DFT results

Task: estimate the r2SCAN on r2SCAN+rVV10 geometries result for a surface O atom (bonded to 2 Al, and to Si of the adsorbate; accepting an H bond from O; level with the adsorbate-free surface's top heavy atom) beside the adsorbed product of the step O-H* + Si2Cl6 → O-Si(SiCl3)Cl2* + HCl (SiCl3 = trichlorosilyl) on hydroxylated α-Al2O3(0001), with 15.3 bridging OH per nm² (coverage 0.73 per nm²) (remark: the product may have lower forms).
Answer: atoms-in-molecules (AIM) charge on O in the ground state -1.63 e and net Bader charge of the core-ionized oxygen atom, core-hole charge included -0.94 e

Q: What does r2SCAN on r2SCAN+rVV10 geometries give for an O atom (in C4H13N2OZr; bonded to H and Zr; accepting an H bond from O) of the adsorbed product of the step O-Zr(NMe2)3* + H2O → O-Zr(NMe2)2(OH)* + HNMe2 (earlier: Zr(NMe2)4 binds at O-H and loses NMe2 as HNMe2) on α-cristobalite SiO2(101) with 4.9 single silanols per nm² (coverage 0.61 per nm²) (remark: the product may have lower forms)?
A: The atoms-in-molecules (AIM) charge on O in the ground state is -1.29 e, the net Bader charge of the core-ionized oxygen atom, core-hole charge included is -0.81 e and the extra electrons in the adsorbate's Bader volumes with the core hole relative to the ground state (overestimate of charge transfer) is 0.15.

Task: estimate the r2SCAN meta-GGA result for Mg on Hf's site next to Si on Hf's site in monoclinic HfO2 (P21/c) (charge -2).
Answer: q_Bader(O) for one atom 1.0 Å from the defect center -1.51 e, q_Bader(O) for one atom 1.7 Å from the defect center -1.51 e, net Bader charge of one oxygen atom located 2.5 Å from the center of the defect, for the lower-valued of 2 kinds of site there -1.50 e, Bader charge on a single O atom at 2.5 Å from the defect centre, the higher of 2 distinct values there -1.39 e, q_Bader(O) for one atom 2.7 Å from the defect center -1.32 e and q_Bader(O) for one atom 2.8 Å from the defect center -1.40 e